Simulation summary

We ran CHGNet 0.3.0 (machine-learned potential) on WCrPb$_2$O$_6$ (Fm$\bar{3}$m) (uniaxial strain ∥ [110]: -1.6%) and found that its energy relative to the unstrained cell is 1.057 meV/atom and its uniaxial stress, positive in tension is -1.682 GPa.
When CoRu3Cu4 (P4mm) is calculated with PBEsol+SOC, the density of states within about 0.2 eV of the Fermi level is 0.808 states/eV per atom.
We ran BEEF-vdW on SnTe3 (P4/nmm) (started as P4/nmm) and found that its density of states within about 0.2 eV of the Fermi level is 0.491 states/eV per atom.
We ran MACE-MPA-0 (machine-learned potential) on AgNi$_3$Co$_4$ (P$\bar{4}$m2) and found that its volume is 11.8 Å³/atom.
We ran PBEsol on NiPd$_3$Fe$_3$Mn (Pmm2) (ε$_{biax}$ = +1.6% in the (001) plane) and found that its spin polarisation near the Fermi level is -54.59 %, its largest spin moment on one atom is 3.451 μB, its energy relative to the unstrained cell is 7.481 meV/atom and its mean in-plane stress, positive in tension is 5.677 GPa.
We ran r²SCAN on NbTiSc$_2$Ge$_2$ (P$\bar{4}$m2) (ε$_{biax}$ = -3% in the (001) plane) and found that its strain normal to the (001) plane is 1.813 %.
We ran PBEsol on TiRh$_2$Ge (Fm$\bar{3}$m) and found that its density of states within about 0.2 eV of the Fermi level is 1.349 states/eV per atom and its mean Fermi velocity is 1.749 10⁵ m/s.
When NiW (Pmma) is calculated with vdW-DF3-opt1, the calculated band gap is 0.00 eV.
When PbZnCu$_2$Se$_3$Te (Cm) is calculated with r²SCAN, the calculated band gap is 0.00 eV.
We ran HSE06 on SnPd$_2$Ag$_3$ (C2) (at 10 gigapascals) and found that its volume is 16.0 Å³/atom.
We ran MACE-MPA-0 (machine-learned potential) on In$_3$Pd$_4$ (I4/mmm) (remark: without LO-TO splitting) and found that its highest zone-center phonon is 162 cm-1.
When Ge$_2$Te (Cmcm) (cell parameters taken from Si$_2$Te) is calculated with r²SCAN, the density of states within about 0.2 eV of the Fermi level is 0.159 states/eV per atom.